DFT results

The (10-11) face of Y2Pd6B [R-3m, no. 166] (9.7-Å-thick slab) was studied in DFT (LDA) (remark: doubtful), where its DOS near EF (about ±0.2 eV) equals 0.313 states/eV per atom. Within hybrid DFT (HSE06), Hf3Ti2C2N3 [Imm2, no. 44] is found to have a DOS near EF (about ±0.2 eV) of 0.243 states/eV per atom.